Simulation summary

Formula  Space group  Case  Theory  Remark  Result
a-In–Ga–Zn–O with cation ratio In:Ga:Zn = 1:2:1  -  O atom (of a hydroxyl; neighbours Ga at 2.05 Å (which has 5 O), Ga at 2.20 Å (4 O), In at 2.40 Å (7 O); H at 0.984 Å; 0.98 Å from the defect) at interstitial H (charge -1; as a hydroxyl; nearest metals Ga at 2.5 Å, Ga at 2.6 Å, Ga at 2.6 Å, Ga at 2.6 Å and In at 2.6 Å)  HSE06 ΔSCF on r2SCAN geometries  a learned potential made the glass; metals trap two of the electrons, and in HSE06 such forms are almost never as stable as charge +1; without the cell's charged background, about 0.2 eV higher per unit of positive charge  O 1s core-level binding energy shift relative to the O average in the defect-free film 0.17 eV
a-In–Ga–Zn–O with cation ratio In:Ga:Zn = 5:1:3  -  O atom (neighbours Ga at 1.94 Å (which has 5 O), In at 2.07 Å (5 O), In at 2.09 Å (5 O); 2.44 Å from the defect) at interstitial H (charge -1; as H on metal; nearest metals In at 1.8 Å, In at 2.3 Å, In at 2.4 Å, Zn at 2.7 Å and In at 3.4 Å)  r2SCAN ΔSCF  not checked against measurements; a learned potential made the glass; usually not the lowest form at this charge; includes a lasting rearrangement of the glass; without the cell's charged background, about 0.2 eV higher per unit of positive charge  O 1s core-level binding energy shift relative to the O average in the defect-free film -0.79 eV
tetragonal TiSrO<sub>3</sub>  I4/mcm  point defect Y<sub>Ti</sub>, charge -1, atom: O with 1 Ti at 1.85 Å, 1 Y at 2.14 Å and 4 Sr at 2.55 to 3.13 Å, 2.1 Å from the defect  HSE06 ΔSCF on r2SCAN geometries  such values missed their lab check  O 1s binding energy shift with respect to the corresponding site in the pristine bulk -0.10 eV; O 1s core-level binding energy shift relative to the average over O sites in the perfect crystal -0.09 eV
amorphous In-Ga oxide (In:Ga = 2:1)  -  O atom (of a hydroxyl; neighbours In at 2.17 Å (which has 6 O), In at 2.21 Å (6 O), In at 2.34 Å (6 O); H at 1.007 Å; 1.01 Å from the defect) at interstitial H (charge -1; as a hydroxyl; nearest metals In at 2.4 Å, In at 2.6 Å, In at 2.7 Å, In at 2.8 Å and Ga at 3.1 Å)  r2SCAN ΔSCF  a learned potential made the glass; metals trap two of the electrons, and in HSE06 such forms are almost never as stable as charge +1; without the cell's charged background, about 0.2 eV higher per unit of positive charge  O 1s core-level binding energy shift relative to the O average in the defect-free film 1.32 eV
(001)Si/Si<sub>4</sub>O<sub>5</sub>N<sub>2</sub> structure  -  O atom (bonded to 2 Si at 1.67 to 1.70 Å with an angle of 151°; 1.4 Å from the defect's centre; 0.1 Å into the Si from the interface) at a Si vacancy (charge 0; 0.6 Å into the Si from the interface) in a stack  HSE06 ΔSCF  atoms' shifts narrowly missed their lab check; one small model of the interface; atoms move off their sites  O 1s core-level shift relative to the same atom in the defect-free structure -0.11 eV
monoclinic-phase (001) HfO<sub>2</sub> on top of a-SiO<sub>2</sub>  -  O atom (bonded to 3 Si at 1.77 to 1.81 Å; 4.0 Å from the defect's centre; 4.0 Å into the amorphous SiO2 from the interface) at an O vacancy (charge +2; 3.5 Å into the amorphous SiO2 from the interface) in a stack  HSE06 ΔSCF  atoms' shifts narrowly missed their lab check; one small model of the interface; includes a wider rearrangement of the stack; atoms move off their sites; not converged with the cell's size  O 1s core-level shift relative to the same atom in the defect-free structure 2.48 eV
α-quartz SiO2  P3221  Ga on Si's site next to S on O's site, charge -1, atom: O with 1 Si at 1.58 Å and 1 Ga at 1.82 Å, 1.8 Å from the defect  PBEsol ΔSCF on r2SCAN geometries  such values missed their lab check  O 1s binding energy shift with respect to the pristine bulk -2.36 eV
rutile SnO<sub>2</sub>  P4<sub>2</sub>/mnm  H<sub>i</sub>–Ga<sub>Sn</sub>, charge 0, atom: O with 1 Ga at 2.02 Å and 2 Sn at 2.05 to 2.06 Å, 2.0 Å from the defect  r2SCAN ΔSCF  such values missed their lab check  O 1s binding energy shift with respect to the pristine bulk -0.39 eV; O 1s BE shift due to initial-state effects, relative to the perfect lattice -0.35 eV; final-state contribution to the O 1s core-level shift relative to the perfect crystal -0.04 eV
clean hexagonal La<sub>2</sub>O<sub>3</sub>(0001)  -  surface O atom (bonded to 3 La; level with the surface's top heavy atom; one of 9 alike)  HSE06 ΔSCF on r2SCAN+rVV10 geometries  its lab check passed, but had no case like this; the substrate's O line converged slowly; a little less sure, as it converged slowly  O 1s core-level shift with respect to the substrate line -0.02 eV
ZnGaInO<sub>4</sub>  P2/m  point defect v<sub>O</sub>, Ga and Zn ordered in rows, charge +2, on the O site with 1 Ga at 1.94 Å and 3 In at 2.21 to 2.23 Å, atom: O with 2 Ga at 1.89 to 1.90 Å and 2 Zn at 2.06 Å, 4.1 Å from the defect  HSE06 ΔSCF on r2SCAN geometries  such values missed their lab check  O 1s binding energy shift with respect to the corresponding site in the pristine bulk 1.55 eV; O 1s core-level binding energy shift relative to the average over O sites in the perfect crystal 1.62 eV
In<sub>2</sub>O<sub>3</sub> in the amorphous state  -  O atom (neighbours In at 2.08 Å (which has 5 O), In at 2.15 Å (6 O), In at 2.15 Å (6 O); 3.3 Å from the defect) at an O vacancy holding one H (charge +1; as H on metal; the missing O was bonded to 3 In; nearest metals In at 2.3 Å, In at 2.7 Å, In at 2.8 Å, In at 2.8 Å and In at 3.6 Å)  r2SCAN ΔSCF  not checked against measurements; a learned potential made the glass; without the cell's charged background, about 0.2 eV higher per unit of positive charge  O 1s core-level binding energy shift relative to the O average in the defect-free film -0.40 eV
wurtzite AlN  P63mc  O on N's site next to a vacancy of N, charge -2, atom: O with 3 Al at 1.80 to 1.90 Å, part of the defect  r2SCAN ΔSCF  such values missed their lab check  O 1s binding energy minus that of oxygen substituting for nitrogen in charge state +1 -2.84 eV; O 1s initial-state CLS vs. O_N (q = +1) -2.73 eV; core-hole screening contribution to the O 1s binding-energy shift with respect to substitutional O_N with charge +1 -0.11 eV
amorphous ZrO<sub>2</sub> sandwiched between TiN(001) electrodes with 5.2 additional O atoms/nm²  -  O atom (bonded to 3 Zr at 2.02 to 2.16 Å; 3.9 Å into the amorphous ZrO2 from the electrode's outer plane) in a stack  LAK ΔSCF on r2SCAN geometries  atoms' shifts narrowly missed their lab check; one small model of the interface; the shift's zero is unsure by a few tenths of an eV  O 1s XPS chemical shift referenced to the average binding energy of amorphous ZrO<sub>2</sub> sites 3 to 5.5 Å from the metal -0.07 eV
GaN capped with SiO<sub>2</sub> on its polar surfaces  -  O atom (bonded to 2 Si at 1.63 to 1.65 Å with an angle of 140°; 3.2 Å from the defect's centre; 2.3 Å into the amorphous SiO2 from the interface at the Ga face (0001) of GaN) at an O vacancy (charge 0; 4.4 Å into the amorphous SiO2 from the interface at the Ga face (0001) of GaN) in a stack  HSE06 ΔSCF  atoms' shifts narrowly missed their lab check; one small model of the interface  O 1s chemical shift from the average binding energy in the bulk-like region of the amorphous SiO<sub>2</sub> in the absence of the defect -0.42 eV
a-In–Ga–Zn–O with cation ratio In:Ga:Zn = 4:1:1  -  O atom (neighbours Ga at 1.82 Å (which has 4 O), Ga at 1.87 Å (4 O), Zn at 2.05 Å (4 O); 3.23 Å from the defect) at an O vacancy holding one H (charge +1; as H on metal; the missing O was bonded to 1 In and 2 Ga; nearest metals Ga at 1.8 Å, In at 2.3 Å, Ga at 2.7 Å, In at 3.6 Å and In at 3.6 Å)  HSE06 ΔSCF on r2SCAN geometries  not checked against measurements; a learned potential made the glass; without the cell's charged background, about 0.2 eV higher per unit of positive charge  O 1s core-level binding energy shift relative to the O average in the defect-free film 0.81 eV
TiN(111)–orthorhombic Hf<sub>0.5</sub>Zr<sub>0.5</sub>O<sub>2</sub>–TiN(111) sandwich structure with its oxygen content raised by 5.6 atoms/nm²  -  O atom (bonded to 1 Al at 2.14 Å, 2 Ti at 2.19 to 2.42 Å and 2 Hf at 2.20 to 2.32 Å; bonded to the added Al; 1.4 Å outside the electrode's outer plane that the polarization points towards) at Al on Ti's site (in the electrode's outer plane that the polarization points towards) in a stack  PBEsol ΔSCF on r2SCAN geometries  atoms' shifts narrowly missed their lab check; one small model of the interface; the oxide has a head-to-head domain wall; the shift's zero is unsure by a few tenths of an eV  core-level O 1s binding-energy shift (relative to the mean line 3 to 5.5 Å from the metal in the orthorhombic Hf0.5Zr0.5O2 without the defect) 0.10 eV; initial-state part of the O 1s shift (relative to the mean line 3 to 5.5 Å from the metal in the orthorhombic Hf0.5Zr0.5O2 without the defect) 0.50 eV; final-state (screening) part of the O 1s shift (relative to the mean line 3 to 5.5 Å from the metal in the orthorhombic Hf0.5Zr0.5O2 without the defect) -0.40 eV
H-terminated Si(100)-(2×1) (one H per dimer atom)  -  O atom (in C3CoNO4; bonded to C; one of 3 alike) of reacted Co(CO)3(NO) (inserted into a surface Si-Si bond), adsorbate coverage of 0.85 per nm²  PBEsol ΔSCF on r2SCAN+rVV10 geometries  not checked against measurements; other products may be lower; less sure, as electrons probably drifted into a level that the hole pulls down  O 1s core-level shift (CLS) from the line of O bound to C in gas-phase Co(CO)<sub>3</sub>(NO) -2.13 eV
amorphous indium-gallium oxide (3:1 In:Ga)  -  O atom (neighbours Ga at 1.94 Å (which has 6 O), In at 2.06 Å (6 O), In at 2.12 Å (6 O)), melt-quench model no. 4, without defects  r2SCAN ΔSCF  not checked against measurements; a learned potential made the glass  O 1s core-level binding energy shift relative to the O average in the defect-free film -0.40 eV
HfO<sub>2</sub>/SiO<sub>2</sub> (La-doped) on Si(001)  -  O atom (bonded to 2 Si at 1.64 to 1.70 Å with an angle of 128°; 3.2 Å from the defect's centre; 1.4 Å into the amorphous SiO2 from the Si/SiO2 interface at the channel's upper face) at a Si dangling bond (backed by three Si) (charge -1; 0.4 Å into the Si from the Si/SiO2 interface at the channel's upper face) in a stack  HSE06 ΔSCF  atoms' shifts narrowly missed their lab check; one small model of the interface  O 1s core-level shift relative to the same atom in the defect-free structure -0.49 eV
monoclinic Ga<sub>2</sub>O<sub>3</sub>  -  point defect P<sub>Ga</sub>, charge +2, on the Ga site with 4 O at 1.84 to 1.87 Å, atom: O with 1 P at 1.57 Å and 2 Ga at 1.95 to 2.22 Å, 1.6 Å from the defect  PBEsol ΔSCF on r2SCAN geometries  such values missed their lab check  O 1s binding energy shift with respect to the corresponding site in the pristine bulk 2.10 eV; O 1s core-level binding energy shift relative to the average over O sites in the perfect crystal 2.21 eV
amorphous indium-gallium oxide (1:1 In:Ga)  -  O atom (of a hydroxyl; neighbours Ga at 2.13 Å (which has 5 O), In at 2.24 Å (5 O), In at 2.36 Å (6 O), In at 2.57 Å (6 O); H at 1.011 Å; 1.01 Å from the defect) at interstitial H (charge -1; as a hydroxyl; nearest metals Ga at 2.5 Å, In at 2.6 Å, In at 2.8 Å, In at 2.9 Å and In at 3.0 Å)  LAK ΔSCF on r2SCAN geometries  a learned potential made the glass; metals trap two of the electrons, and in HSE06 such forms are almost never as stable as charge +1; includes a lasting rearrangement of the glass; without the cell's charged background, about 0.2 eV higher per unit of positive charge  O 1s core-level binding energy shift relative to the O average in the defect-free film 0.74 eV
diamond-cubic Ge  Fd-3m  Al on Ge's site next to interstitial O, at the measured lattice, charge -1, atom: O with 1 Al at 1.69 Å and 1 Ge at 1.76 Å, part of the defect  PBEsol ΔSCF on r2SCAN geometries  such values missed their lab check; one k-point can split like atoms by about 0.3 eV  O 1s core-level binding energy shift relative to interstitial O in charge state 0 -0.55 eV
(111)Si/SiO<sub>2</sub> structure  -  O atom (bonded to 2 Si at 1.60 to 1.67 Å with an angle of 151°; 4.0 Å from the defect's centre; 0.9 Å into the amorphous SiO2 from the interface) at interstitial H (charge -1; 3.0 Å into the Si from the interface) in a stack  PBEsol ΔSCF on HSE06 geometries  atoms' shifts narrowly missed their lab check; one small model of the interface  O 1s chemical shift from the average binding energy in the bulk-like region of the amorphous SiO<sub>2</sub> in the absence of the defect -1.50 eV; O 1s initial-state shift with respect to the average binding energy in the interior of the amorphous SiO<sub>2</sub> without the defect -0.41 eV; screening contribution to the O 1s binding-energy shift with respect to the average inside the a-SiO<sub>2</sub> without the defect -1.09 eV
model 3 of a 4H-SiC slab with SiO<sub>2</sub>-covered polar surfaces  -  O atom (bonded to 2 Si at 1.61 Å with an angle of 158°; 5.4 Å into the amorphous SiO2 from the interface at the Si face (0001) of 4H-SiC) in a stack  r2SCAN ΔSCF on HSE06 geometries  atoms' shifts narrowly missed their lab check; one small model of the interface  O 1s chemical shift from the average binding energy in the bulk-like region of the amorphous SiO<sub>2</sub> 0.09 eV
HfO<sub>2</sub>/GaAs(001) stack (Ga-terminated substrate)  -  O atom (bonded to 1 Ga at 1.85 Å and 2 Hf at 2.03 to 2.19 Å; 1.2 Å into the amorphous HfO2 from the interface) in a stack  PBEsol ΔSCF on HSE06 geometries  atoms' shifts narrowly missed their lab check; one small model of the interface  O 1s chemical shift from the average binding energy in the bulk-like region of the amorphous HfO<sub>2</sub> 0.04 eV; initial-state O 1s core-level shift with respect to the average line position inside the a-HfO<sub>2</sub> 0.19 eV; ΔBE(O 1s) from final-state screening (vs. a-HfO<sub>2</sub> interior average) -0.15 eV
bare NiSi(010), in the setting Pnma, whose b is the shortest axis  -  O atom (in C5CrO5; bonded to C, and to Si of the surface) of reacted Cr(CO)6 (split into C5CrO5 (on Ni and Si) and CO (on Ni)), coverage 0.89 per nm²  r2SCAN ΔSCF on r2SCAN+rVV10 geometries  not checked against measurements; the thin slab distorts; the surface is metastable, as it has a lower form; other products may be lower  chemical shift of the oxygen 1s binding energy relative to oxygen bonded to carbon in Cr(CO)<sub>6</sub> vapour, corrected by adding the work function of the adsorbate-free surface -1.93 eV; initial-state contribution to the O 1s core-level shift relative to O bonded to C in gas-phase Cr(CO)<sub>6</sub>, with the work function of the adsorbate-free surface added 0.50 eV; O 1s core-level shift minus its initial-state part, both relative to O bonded to C in gas-phase Cr(CO)<sub>6</sub> and with the adsorbate-free surface work function added -2.43 eV
HfZrO4  Pc  F on O's site next to interstitial H, polar orthorhombic phase, Hf and Zr in alternate (001) planes, charge -2, on the O site with 2 Zr at 2.04 to 2.16 Å and 1 Hf at 2.13 Å, atom: O with 2 Hf at 2.05 to 2.14 Å and 2 Zr at 2.06 to 2.88 Å, 2.7 Å from the defect  HSE06 ΔSCF on r2SCAN geometries  such values missed their lab check  O 1s binding energy shift with respect to the corresponding site in the pristine bulk -0.70 eV; O 1s core-level binding energy shift relative to the average over O sites in the perfect crystal -0.47 eV
hydroxylated monoclinic ZrO2(-111), with 4.5 bridging OH per nm²  -  O atom (bonded to C; one of 5 alike) of intact adsorbed Mo(CO)6, coverage 0.75 per nm²  PBEsol ΔSCF on r2SCAN+rVV10 geometries  not checked against measurements  core-level O 1s binding-energy shift (relative to O bonded to C in gaseous hexacarbonylmolybdenum) -0.63 eV
a-Al<sub>2</sub>O<sub>3</sub>/a-InGaZn<sub>4</sub>O<sub>7</sub> stack  -  O atom (bonded to 1 Ga at 1.88 Å, 2 Zn at 1.99 to 2.13 Å and 1 Al at 2.04 Å; 2.9 Å from the defect's centre; 2.1 Å into the amorphous InGaZn4O7 from the interface) at N on O's site with added H (charge 0; 1.7 Å into the amorphous InGaZn4O7 from the interface) in a stack  r2SCAN ΔSCF on HSE06 geometries  atoms' shifts narrowly missed their lab check; one small model of the interface; a lower structure may be missing  O 1s chemical shift from the average binding energy in the bulk-like region of the amorphous InGaZn<sub>4</sub>O<sub>7</sub> in the absence of the defect 0.80 eV
bare, unpassivated (10-10) GaN  -  O atom (in ClMoO2; bonded to Mo) of the adsorbed product of the step MoO2Cl2 → MoO2Cl* + Cl*, adsorbate coverage of 1.01 per nm²  PBEsol ΔSCF on r2SCAN+rVV10 geometries  not checked against measurements; the product may have lower forms; less sure, as electrons probably drifted into a level that the hole pulls down  O 1s core-level shift (CLS) from the line of O bound to Mo in gas-phase MoO<sub>2</sub>Cl<sub>2</sub> -2.31 eV
Al<sub>2</sub>O<sub>3</sub> film on the In<sub>0.5</sub>Ga<sub>0.5</sub>As(110) substrate  -  O atom (bonded to 2 Al at 1.66 to 1.68 Å with an angle of 137°; 3.0 Å into the amorphous Al2O3 from the interface) in a stack  r2SCAN ΔSCF on HSE06 geometries  atoms' shifts narrowly missed their lab check; one small model of the interface; the alloy is an ordered stand-in  O 1s chemical shift from the average binding energy in the bulk-like region of the amorphous Al<sub>2</sub>O<sub>3</sub> -1.92 eV
amorphous HfO2 on amorphous In3GaZn2O8  -  O atom (bonded to 1 H at 0.97 Å, 2 Hf at 2.17 to 2.27 Å and 1 Zn at 2.22 Å; bonded to the added H; 1.2 Å into the amorphous HfO2 from the interface) at an O vacancy with added H (charge +1; 0.4 Å into the amorphous HfO2 from the interface) in a stack  HSE06 ΔSCF  atoms' shifts narrowly missed their lab check; one small model of the interface; atoms move off their sites; the passivant doesn't stay bonded at the defect; includes this model's interface dipole  O 1s chemical shift from the average binding energy in the bulk-like region of the amorphous In<sub>3</sub>GaZn<sub>2</sub>O<sub>8</sub> in the absence of the defect 1.29 eV